Computed values

| compound | space group | system | functional | magnetic moment [μB/atom] |
|---|---|---|---|---|
| Cr3 N7 Zr4 | C2/m | under uniaxial strain of -3% in the [100] direction | PBEsol | 0.49 |